Computed values

Q: What does HSE03 give for cubic TiNH (space group F-43m) (remark: without LO-TO splitting)?
A: The top zone-centre optical mode is 1154 cm⁻¹.

Q: What does r2SCAN give for tetragonal Sn$_{2}$ZrHf$_{3}$ (space group P-4m2) (remark: without LO-TO splitting)?
A: The top zone-centre optical mode is 232 cm⁻¹.

Q: What does PBEsol give for tetragonal VMgGe (space group P4/nmm) (under an applied pressure of 4 GPa) (remark: without LO-TO splitting)?
A: The top zone-centre optical mode is 316 cm⁻¹.

Task: estimate the r2SCAN result for tetragonal In$_{4}$K (space group I4/mmm) (remark: without LO-TO splitting).
Answer: top zone-centre optical mode 163 cm⁻¹

Q: What does PET-MAD-S 1.6 (machine-learned potential) give for trigonal Ga$_{4}$N$_{3}$P (space group P3m1) (remark: without LO-TO splitting)?
A: The top zone-centre optical mode is 672 cm⁻¹.

Task: estimate the PBEsol result for rhombohedral LiIn$_{4}$I$_{5}$ (space group R-3m) (remark: without LO-TO splitting).
Answer: top zone-centre optical mode 212 cm⁻¹

Task: estimate the r2SCAN result for tetragonal InRhHf$_{4}$ (space group P4/mmm) (-1.2% biaxial strain parallel to (001)) (remark: without LO-TO splitting).
Answer: top zone-centre optical mode 170 cm⁻¹

Task: estimate the PET-OMAD-S (machine-learned potential) result for Cd2Zn4S3Te3 (space group P3m1) (remark: without LO-TO splitting).
Answer: top zone-centre optical mode 319 cm⁻¹